Simulation summary

formula, space group, theory, remark, heat of formation [eV per atom]
InAlTe3, C2/m, PBEsol+D3(BJ), doubtful: it includes the strain energy of another functional's geometry, -0.16
ordered Mg0.8Zn0.2O, Immm, DFT (r2SCAN), -, -2.75
ordered Ta0.5Nb2.5Ir, I4/mmm, DFT (LDA), -, -0.27
Pt3Cu, I4/mmm, rSCAN, -, -0.10